Simulation summary

At the r2SCAN+rVV10 level, a surface Hf atom (bonded to 3 O and 4 F, and to O of the adsorbate; 2.1 Å below the adsorbate-free surface's top heavy atom) beside intact adsorbed EtOH on fluorinated monoclinic HfO2(-111) with a surface F density of 18.3 × 10¹⁴ cm⁻² (coverage 0.76 per nm²) (remark: the surface is metastable, as it has a lower form; a bond of the surface opens) shows a shortest Hf–O bond length of 1.96 Å, a largest bonded Hf–O distance of 2.30 Å, a shortest Hf–F bond length of 2.04 Å, a largest bonded Hf–F distance of 2.42 Å and a d(Hf–O_ads) of 2.23 Å.